crystal; symmetry; method; bulk modulus [GPa]
cubic RhSi2; #225; DFT (PBEsol); 176